Calculated properties

Q: What does DFT (r2SCAN) give for TaNb2Zn [P4mm]?
A: The D(E_F) is 0.83 per eV per atom.